Simulation summary

With PBEsol + non-self-consistent spin-orbit coupling on rescaled r²SCAN geometries, we obtain for Ta2N (tantalum heminitride) in P-3m1 a bulk density of states at the Fermi level of 0.367 states/(eV atom).
Calculations on Al3Ni2 in P-3m1 with RPBE on rescaled r²SCAN geometries yield a bulk density of states at the Fermi level of 0.286 states/(eV atom).